Simulation summary

We ran HSE06 on r2SCAN geometries on an O atom (bonded to 1 In, 2 Ga and 1 Zn; 2.90 Å from the defect) at an O vacancy (charge +2; the missing O was bonded to 1 In, 1 Ga and 1 Zn; nearest metals Zn at 2.3 Å, Zn at 2.8 Å, Ga at 3.0 Å, Ga at 3.0 Å and In at 3.2 Å) in amorphous InGaZnO4 (cooled at 3 K/ps) (remark: such values missed their lab check; a learned potential made the glass; the sign means little, as η is near 1) and found that its ¹⁷O quadrupolar coupling constant C_Q is -2.89 MHz. We ran HSE06 on r2SCAN geometries on an O atom (bonded to 1 In and 2 Ga; to 1 In and 3 Ga without the defect; 3.74 Å from the defect) at interstitial H (charge -1; as a hydroxyl; nearest metals Ga at 2.4 Å, Ga at 2.5 Å, In at 2.7 Å, Ga at 2.8 Å and In at 3.0 Å) in a-InGaO (In:Ga = 3:1) (remark: such values missed their lab check; a learned potential made the glass; it may ionize in a larger cell; metals trap two of the electrons, and in HSE06 such forms are almost never as stable as charge +1; includes a lasting rearrangement of the glass) and found that its ¹⁷O quadrupolar coupling constant C_Q is -5.14 MHz. We ran r2SCAN with semicore states on an O atom (bonded to 2 In and 2 Zn at 1.95 to 2.16 Å) in amorphous In-Zn oxide (In:Zn = 1:3) (defect-free, quenched sample 4) (remark: such values missed their lab check; a learned potential made the glass) and found that its ¹⁷O quadrupolar coupling constant C_Q is 3.13 MHz. We ran LAK on r2SCAN geometries on an O atom (bonded to 1 In, 1 Ga and 1 Zn; 3.58 Å from the defect) at interstitial H (charge -1; as H on metal; nearest metals Ga at 1.6 Å, Ga at 2.1 Å, Zn at 2.9 Å, Ga at 3.2 Å and Ga at 3.2 Å) in a-In–Ga–Zn–O with cation ratio In:Ga:Zn = 2:1:2 (remark: such values missed their lab check; a learned potential made the glass; usually not the lowest form at this charge) and found that its ¹⁷O quadrupolar coupling constant C_Q is 4.29 MHz. When an O atom (bonded to 4 In at 2.09 to 2.36 Å) in a-In–Ga–Zn–O with cation ratio In:Ga:Zn = 4:1:1 (quenched structure 3, no defects) is calculated with r2SCAN (remark: such values missed their lab check; a learned potential made the glass), the ¹⁷O quadrupolar coupling constant C_Q is 2.46 MHz and the quadrupole asymmetry parameter η is 0.83. We ran HSE06 on r2SCAN geometries on an O atom (bonded to 2 In and 1 Ga; 3.69 Å from the defect) at an O vacancy (charge +2; the missing O was bonded to 1 In and 2 Ga; nearest metals Ga at 2.3 Å, Ga at 2.3 Å, Ga at 2.6 Å, Ga at 2.8 Å and In at 3.1 Å) in a-InGaO (In:Ga = 1:1) (remark: such values missed their lab check; a learned potential made the glass) and found that its ¹⁷O quadrupolar coupling constant C_Q is 4.35 MHz. When an O atom (bonded to 1 In and 3 Zn at 1.95 to 2.25 Å) in a-InZnO (In:Zn = 1:2) (quenched structure 1, no defects) is calculated with r2SCAN (remark: such values missed their lab check; a learned potential made the glass), the ¹⁷O quadrupolar coupling constant C_Q is -3.36 MHz and the quadrupole asymmetry parameter η is 0.22. We ran HSE06 on r2SCAN geometries on an O atom (bonded to 1 In and 2 Ga at 1.84 to 2.11 Å) in a-InGaO (In:Ga = 1:5) (quenched structure 1, no defects) (remark: such values missed their lab check; a learned potential made the glass) and found that its ¹⁷O quadrupolar coupling constant C_Q is 5.84 MHz. When an O atom (bonded to 2 Ga and 1 Zn; 3.53 Å from the defect) at an O vacancy (charge +2; the missing O was bonded to 1 In and 2 Ga; nearest metals In at 2.2 Å, Ga at 3.0 Å, Ga at 3.0 Å, Zn at 3.1 Å and Ga at 3.4 Å) in a-In–Ga–Zn–O with cation ratio In:Ga:Zn = 1:1:2 is calculated with LAK on r2SCAN geometries (remark: such values missed their lab check; a learned potential made the glass), the ¹⁷O quadrupolar coupling constant C_Q is 4.34 MHz. We ran LAK on r2SCAN geometries on an O atom (bonded to 1 In and 2 Ga at 1.89 to 2.13 Å) in a-In–Ga–Zn–O with cation ratio In:Ga:Zn = 1:2:1 (quenched structure 4, no defects) (remark: such values missed their lab check; a learned potential made the glass) and found that its ¹⁷O quadrupolar coupling constant C_Q is 5.49 MHz.